1. amorphous Ga-Zn-O with Ga:Zn = 1:1, Zn atom (bonded to 4 O; 3.60 Å from the defect) at an O vacancy (charge 0; the missing O was bonded to 2 Ga and 1 Zn; nearest metals Ga at 1.5 Å, Ga at 1.7 Å, Ga at 3.5 Å, Ga at 3.6 Å and Zn at 3.6 Å): HSE06 on r2SCAN geometries (remark: such values missed their lab check; a learned potential made the glass; includes a lasting rearrangement of the glass; the sign means little, as η is near 1) ⁶⁷Zn quadrupolar coupling constant C_Q -15.3 MHz
2. amorphous In-Zn-O with In:Zn = 1:2, Zn atom (bonded to 4 O; 3.87 Å from the defect) at an O vacancy holding one H (charge +1; as H on metal; the missing O was bonded to 1 In and 3 Zn; nearest metals Zn at 1.9 Å, Zn at 1.9 Å, In at 2.4 Å, Zn at 2.8 Å and In at 3.0 Å): r²SCAN (remark: such values missed their lab check; a learned potential made the glass; includes a lasting rearrangement of the glass) ⁶⁷Zn quadrupolar coupling constant C_Q -20.4 MHz, EFG tensor asymmetry 0.83
3. amorphous In-Zn oxide (In:Zn = 2:1), Zn atom (bonded to 4 O; 3.16 Å from the defect) at an O vacancy (charge +2; the missing O was bonded to 3 In and 1 Zn; nearest metals In at 2.0 Å, Zn at 2.4 Å, In at 2.5 Å, In at 2.6 Å and Zn at 3.2 Å): HSE06 on r2SCAN geometries (remark: such values missed their lab check; a learned potential made the glass) ⁶⁷Zn quadrupolar coupling constant C_Q 20.6 MHz
4. amorphous In-Zn-O with In:Zn = 1:5, Zn atom (bonded to 4 O at 1.96 to 2.03 Å), defect-free, quenched sample 3: r²SCAN (remark: such values missed their lab check; a learned potential made the glass) ⁶⁷Zn quadrupolar coupling constant C_Q 10.6 MHz, EFG tensor asymmetry 0.85
5. amorphous In-Ga-Zn oxide (In:Ga:Zn = 1:1:2), Zn atom (bonded to 4 O; 3.27 Å from the defect) at interstitial H (charge -1; as a hydroxyl; nearest metals Zn at 2.5 Å, Zn at 2.6 Å, Ga at 2.7 Å, In at 2.9 Å and Zn at 3.0 Å): LAK on r2SCAN geometries (remark: such values missed their lab check; a learned potential made the glass; metals trap two of the electrons, and in HSE06 such forms are almost never as stable as charge +1; includes a lasting rearrangement of the glass) ⁶⁷Zn quadrupolar coupling constant C_Q 22.7 MHz
6. amorphous In-Ga-Zn oxide (In:Ga:Zn = 2:1:1), Zn atom (bonded to 3 O; to 4 O without the defect; 3.50 Å from the defect) at an O vacancy with one H 2.1 Å away (charge -1; as H on metal; the missing O was bonded to 2 In and 1 Ga; the metals nearest to the vacant site are Ga at 1.5 Å, In at 1.7 Å, In at 2.3 Å, Ga at 3.8 Å and In at 3.9 Å): r²SCAN (remark: such values missed their lab check; a learned potential made the glass; metals trap two of the electrons, and in HSE06 such forms are almost never as stable as charge +1) ⁶⁷Zn quadrupolar coupling constant C_Q 48.2 MHz, EFG tensor asymmetry 0.74
7. amorphous In-Ga-Zn oxide (In:Ga:Zn = 5:1:6), Zn atom (bonded to 4 O; 3.41 Å from the defect) at an O vacancy holding one H (charge -1; as H on metal; the missing O was bonded to 1 In and 2 Zn; nearest metals Zn at 1.9 Å, Zn at 2.0 Å, In at 2.4 Å, In at 2.7 Å and Zn at 2.8 Å): HSE06 on r2SCAN geometries (remark: such values missed their lab check; a learned potential made the glass; metals trap two of the electrons, and in HSE06 such forms are almost never as stable as charge +1) ⁶⁷Zn quadrupolar coupling constant C_Q 21.3 MHz
8. amorphous 1:1:4 indium-gallium-zinc oxide, Zn atom (bonded to 5 O; to 4 O without the defect; 2.51 Å from the defect) at interstitial H (charge +1; as a hydroxyl; nearest metals Zn at 2.4 Å, Zn at 2.5 Å, Zn at 2.5 Å, Zn at 2.7 Å and In at 3.2 Å): HSE06 on r2SCAN geometries (remark: such values missed their lab check; a learned potential made the glass; the sign means little, as η is near 1) ⁶⁷Zn quadrupolar coupling constant C_Q 18.1 MHz
9. amorphous Ga-Zn oxide (Ga:Zn = 2:1), Zn atom (bonded to 4 O; 3.50 Å from the defect) at interstitial H (charge -1; as a hydroxyl; nearest metals Ga at 2.5 Å, Zn at 2.6 Å, Ga at 2.7 Å, Zn at 2.7 Å and Zn at 2.9 Å): r²SCAN (remark: such values missed their lab check; a learned potential made the glass; metals trap two of the electrons; includes a lasting rearrangement of the glass) ⁶⁷Zn quadrupolar coupling constant C_Q 10.7 MHz, EFG tensor asymmetry 0.37
10. amorphous In-Zn-O with In:Zn = 1:3, Zn atom (bonded to 4 O; 3.37 Å from the defect) at an O vacancy (charge +2; the missing O was bonded to 4 Zn; nearest metals Zn at 1.5 Å, Zn at 1.9 Å, Zn at 2.8 Å, Zn at 2.9 Å and Zn at 3.0 Å): LAK on r2SCAN geometries (remark: such values missed their lab check; a learned potential made the glass; includes a lasting rearrangement of the glass) ⁶⁷Zn quadrupolar coupling constant C_Q 17.7 MHz
11. amorphous 2:1:3 indium-gallium-zinc oxide, Zn atom (bonded to 3 O and 1 H; to 4 O without the defect; 1.68 Å from the defect) at an O vacancy holding one H (charge -1; as H on metal; the missing O was bonded to 1 In and 3 Zn; nearest metals In at 1.6 Å, Zn at 2.0 Å, Zn at 2.0 Å, Zn at 2.2 Å and Zn at 3.1 Å): HSE06 on r2SCAN geometries (remark: such values missed their lab check; a learned potential made the glass; it may ionize in a larger cell; metals trap two of the electrons, and in HSE06 such forms are almost never as stable as charge +1) ⁶⁷Zn quadrupolar coupling constant C_Q 31.0 MHz
12. amorphous In-Zn oxide (In:Zn = 5:1), Zn atom (bonded to 4 O at 1.92 to 2.02 Å), defect-free, quenched sample 7: r²SCAN (remark: such values missed their lab check; a learned potential made the glass) ⁶⁷Zn quadrupolar coupling constant C_Q -14.9 MHz, EFG tensor asymmetry 0.79
13. amorphous 1:3:6 indium-gallium-zinc oxide, Zn atom (bonded to 4 O and 1 H; to 4 O without the defect; 2.02 Å from the defect) at an O vacancy holding one H (charge -1; as H on metal; the missing O was bonded to 1 Ga and 3 Zn; nearest metals Ga at 1.8 Å, Zn at 2.0 Å, Zn at 2.0 Å, Zn at 2.6 Å and In at 3.3 Å): r²SCAN (remark: such values missed their lab check; a learned potential made the glass; it may ionize in a larger cell; metals trap two of the electrons, and in HSE06 such forms are almost never as stable as charge +1) ⁶⁷Zn quadrupolar coupling constant C_Q 37.7 MHz, EFG tensor asymmetry 0.40
14. amorphous Ga-Zn-O with Ga:Zn = 1:5, Zn atom (bonded to 4 O at 1.90 to 2.09 Å) (the higher in coupling of 2 such), defect-free, quenched sample 5: r²SCAN (remark: such values missed their lab check; a learned potential made the glass) ⁶⁷Zn quadrupolar coupling constant C_Q -18.1 MHz, EFG tensor asymmetry 0.83
15. amorphous Ga-Zn-O with Ga:Zn = 1:2, Zn atom (bonded to 4 O at 1.92 to 2.10 Å), defect-free, quenched sample 7: r²SCAN (remark: such values missed their lab check; a learned potential made the glass; the sign means little, as η is near 1) ⁶⁷Zn quadrupolar coupling constant C_Q 18.5 MHz, EFG tensor asymmetry 0.94
16. amorphous In-Zn oxide (In:Zn = 1:1), Zn atom (neighbours O at 1.88, 1.90 and 1.91 Å; nearest metal Zn at 2.70 Å; 2.88 Å from the defect) at interstitial H (charge +1; as a hydroxyl; nearest metals Zn at 2.5 Å, Zn at 2.5 Å, In at 2.6 Å, Zn at 2.9 Å and Zn at 2.9 Å): LAK on r2SCAN geometries (remark: such values missed their lab check; a learned potential made the glass) ⁶⁷Zn quadrupolar coupling constant C_Q 54.8 MHz, EFG tensor asymmetry 0.09
17. amorphous In-Ga-Zn oxide (In:Ga:Zn = 2:3:1), Zn atom (bonded to 5 O; to 4 O without the defect; 2.42 Å from the defect) at interstitial H (charge -1; as a hydroxyl; nearest metals Zn at 2.3 Å, Zn at 2.4 Å, Ga at 2.5 Å, Ga at 2.6 Å and Zn at 2.7 Å): LAK on r2SCAN geometries (remark: such values missed their lab check; a learned potential made the glass; metals trap two of the electrons, and in HSE06 such forms are almost never as stable as charge +1) ⁶⁷Zn quadrupolar coupling constant C_Q -11.7 MHz
18. amorphous 1:2:1 indium-gallium-zinc oxide, Zn atom (bonded to 5 O; 2.81 Å from the defect) at an O vacancy holding two H (charge +2; as one H on metal and a hydroxyl; the missing O was bonded to 2 Ga and 1 Zn; nearest metals Ga at 1.7 Å, Zn at 2.1 Å, Ga at 2.9 Å, Ga at 3.1 Å and Zn at 3.3 Å): HSE06 on r2SCAN geometries (remark: such values missed their lab check; a learned potential made the glass; includes a lasting rearrangement of the glass) ⁶⁷Zn quadrupolar coupling constant C_Q -7.7 MHz